Simulation summary

Fe3Co4Ge2 [P-3m1] was studied in r²SCAN (remark: 76% if the elements aren't told apart), where its relative area of the most exposed facet family in the Wulff construction equals 44 %.
Within r2SCAN+rVV10, orthorhombic AsSc5Se4 [Immm] (remark: 99% if the elements aren't told apart) is found to have a relative area of the most exposed facet family in the Wulff construction of 66 %.
Within r²SCAN, rhombohedral AlSc4Zn3 [R-3m] (remark: 55% if the elements aren't told apart) is found to have a relative area of the most exposed facet family in the Wulff construction of 28 %.
Within r²SCAN, monoclinic B4Mo2TaV [Cm] (remark: 56% if the elements aren't told apart) is found to have a relative area of the most exposed facet family in the Wulff construction of 29 %.
Fe4Ni [R-3m] was studied in r2SCAN+rVV10 (remark: 43% if the elements aren't told apart), where its relative area of the most exposed facet family in the Wulff construction equals 22 %.
monoclinic Co3Ir2 [C2/m] was studied in r²SCAN (remark: 63% if the elements aren't told apart), where its relative area of the most exposed facet family in the Wulff construction equals 33 %.
monoclinic AlCu2S3 [Cc] was studied in r2SCAN+rVV10 (remark: 50% if the elements aren't told apart), where its relative area of the most exposed facet family in the Wulff construction equals 26 %.
trigonal MgRu3Ta2 [P-3m1] was studied in r²SCAN (remark: 48% if the elements aren't told apart), where its relative area of the most exposed facet family in the Wulff construction equals 27 %.
Ca3NdMn4O12 [Pm] was studied in r²SCAN (remark: 44% if the elements aren't told apart), where its relative area of the most exposed facet family in the Wulff construction equals 24 %.
Within r2SCAN+rVV10, In5SnSb3Te [P1] (remark: 38% if the elements aren't told apart) is found to have a relative area of the most exposed facet family in the Wulff construction of 15 %.
monoclinic Co3Ni5 [P2/m] was studied in r²SCAN (remark: 69% if the elements aren't told apart), where its relative area of the most exposed facet family in the Wulff construction equals 35 %.
orthorhombic tricopper germanide was studied in r2SCAN+rVV10 (remark: 34% if the elements aren't told apart), where its relative area of the most exposed facet family in the Wulff construction equals 24 %.
Within r2SCAN+rVV10, NiRh2Zn3 [P-3m1] (remark: 70% if the elements aren't told apart) is found to have a relative area of the most exposed facet family in the Wulff construction of 39 %.
ZrVTc [Imma] was studied in r²SCAN (remark: 67% if the elements aren't told apart), where its relative area of the most exposed facet family in the Wulff construction equals 25 %.
Within r2SCAN+rVV10, tetragonal GeLu4Se3 [I4/mmm] (remark: 89% if the elements aren't told apart) is found to have a relative area of the most exposed facet family in the Wulff construction of 59 %.
Within r2SCAN+rVV10, Nd5GeS4 [I4/m] (remark: 93% if the elements aren't told apart) is found to have a relative area of the most exposed facet family in the Wulff construction of 59 %.